{"formula": "cleavage of Si₂H₆* to 2 SiH₃* on Si-terminated NiSi₂(111) at 7.8 CO nm⁻² precoverage", "case": "1.15 nm² cell", "xc": "harmonic transition-state theory on r2SCAN+rVV10//rev-vdW-DF2", "remark": "the same calculation in rev-vdW-DF2 missed its lab check on clean surfaces' barriers; the surface itself rearranges; the layer rearranges into a lower form than its reference; the layer has a lower arrangement that the search missed; counts from the reactant's rearranged layer; the top may be too high, as its layer is in a higher form than the reactant's; the layer is metastable", "log10 of the forward rate constant in s⁻¹ (200 °C)": -3.7, "log10 of the forward rate constant in s⁻¹ (300 °C)": -1.1, "log10 of the forward rate constant in s⁻¹ (400 °C)": 0.7}
{"formula": "reaction H2* → 2 H* on Al-terminated γ-TiAl(110) precovered with 4.4 N(CH3)2 per nm²", "case": "1.37 nm² cell", "xc": "harmonic transition-state theory on optB88-vdW//rev-vdW-DF2", "remark": "the same calculation in rev-vdW-DF2 missed its lab check on clean surfaces' barriers; the saddle is mainly another motion than the bond's breaking", "log10 of the forward rate constant in s⁻¹ (200 °C)": 3.8, "log10 of the forward rate constant in s⁻¹ (300 °C)": 5.0, "log10 of the forward rate constant in s⁻¹ (400 °C)": 5.8, "log10 of the backward rate constant in s⁻¹ (300 °C, per site at unit coverages)": -4.9, "log10 of the reaction probability per collision from the gas (300 °C, if the layer doesn't block it)": -6.2}